| compound | space group | method | remark | ratio of bulk modulus to shear modulus | longitudinal speed of sound [km/s] | speed of sound (transverse waves) [km/s] | average elastic wave velocity v$_{m}$ [km/s] | θ$_{D}$ [K] | minimum lattice thermal conductivity [W/m-K] |
|---|---|---|---|---|---|---|---|---|---|
| SrNiIrB$_{2}$ | I$\bar{4}$m2 | r²SCAN | metallic, and in good metals electrons carry most of the heat | 1.44 | 4.97 | 2.98 | 3.30 | 399 | 1.0 |
| ScPdZnIn | F$\bar{4}$3m | r²SCAN | metallic, and in good metals electrons carry most of the heat | 3.42 | 4.38 | 2.01 | 2.26 | 259 | 0.69 |
| Cu$_{3}$Cr$_{4}$(PO$_{4}$)$_{6}$ | P$\bar{1}$ | r2SCAN+U | - | 2.18 | 7.61 | 4.06 | 4.54 | 613 | 1.8 |
| La3MgTi4O12 | P1 | r2SCAN+U | - | 2.28 | 6.87 | 3.62 | 4.04 | 525 | 1.5 |
| CaMnAl4SiO3(PO4)3(OH)5 | C2/m | r2SCAN+U | - | 1.60 | 7.85 | 4.58 | 5.08 | 716 | 2.1 |
| Zr$_{2}$NiIr$_{3}$Si$_{4}$ | P$\bar{4}$m2 | r²SCAN | metallic, and in good metals electrons carry most of the heat | 3.42 | 5.36 | 2.46 | 2.77 | 332 | 0.93 |
| YBiO$_{4}$ | P2$_{1}$/c | r²SCAN | - | 2.22 | 5.21 | 2.76 | 3.09 | 387 | 1.1 |
| ordered CoSb$_{0.25}$As$_{0.75}$ | Pm | r²SCAN | metallic, and in good metals electrons carry most of the heat | 1.66 | 5.01 | 2.90 | 3.22 | 394 | 1.0 |
| ordered YGe$_{0.75}$Si$_{0.25}$ | Pmm2 | r²SCAN | metallic, and in good metals electrons carry most of the heat | 1.38 | 5.56 | 3.37 | 3.72 | 393 | 0.86 |
| BaHo$_{2}$PdO$_{5}$ | P4/mbm | r²SCAN | - | 2.09 | 5.31 | 2.87 | 3.20 | 399 | 1.1 |
| Nb$_{2}$Rh$_{3}$Zn | P4/mmm | r²SCAN | metallic, and in good metals electrons carry most of the heat | 2.94 | 5.52 | 2.67 | 3.00 | 363 | 1.0 |
| La$_{4}$GeS$_{3}$ | I4/mmm | r2SCAN+rVV10 | metallic, and in good metals electrons carry most of the heat | 1.75 | 4.93 | 2.81 | 3.12 | 311 | 0.66 |
| Y$_{2}$Pd$_{4}$Al$_{5}$ | Fmmm | r²SCAN | metallic, and in good metals electrons carry most of the heat | 1.89 | 5.65 | 3.15 | 3.50 | 396 | 0.96 |
| Sc$_{2}$HfGa$_{6}$ | P6/mmm | r²SCAN | metallic, and in good metals electrons carry most of the heat | 1.80 | 4.90 | 2.77 | 3.08 | 355 | 0.87 |
| Pt$_{8}$Al | I4/mmm | r²SCAN | metallic, and in good metals electrons carry most of the heat | 3.41 | 4.33 | 1.99 | 2.24 | 270 | 0.76 |
| Y$_{3}$RhPt$_{2}$Sn$_{3}$ | P$\bar{6}$2m | r²SCAN | metallic, and in good metals electrons carry most of the heat | 2.66 | 4.28 | 2.14 | 2.41 | 258 | 0.62 |
| C$_{14}$H$_{12}$BrClOS | P1 | r2SCAN+rVV10 | - | 2.21 | 3.25 | 1.73 | 1.93 | 257 | 0.75 |
| K$_{2}$UTcO$_{6}$ | Fm$\bar{3}$m | r²SCAN | - | 1.94 | 6.72 | 3.72 | 4.14 | 515 | 1.4 |
| TiIr2Al8 | Immm | r²SCAN | metallic, and in good metals electrons carry most of the heat | 1.58 | 6.40 | 3.75 | 4.16 | 498 | 1.3 |
| C$_{7}$H$_{5}$Cl$_{2}$NO | Cc | r2SCAN+rVV10 | - | 2.12 | 3.50 | 1.89 | 2.11 | 275 | 0.78 |
| cubic Cs3Sb | Fm-3m | r2SCAN+rVV10 | - | 2.33 | 2.14 | 1.12 | 1.25 | 103 | 0.19 |
| Sc6Zn5In | Immm | r²SCAN | metallic, and in good metals electrons carry most of the heat | 1.67 | 5.30 | 3.06 | 3.39 | 378 | 0.89 |
| Zr3Co2In3 | P-62m | r²SCAN | metallic, and in good metals electrons carry most of the heat | 1.77 | 5.00 | 2.83 | 3.15 | 351 | 0.83 |
| CuSeO4 | P21/m | r²SCAN | - | 2.04 | 4.61 | 2.51 | 2.80 | 362 | 1.0 |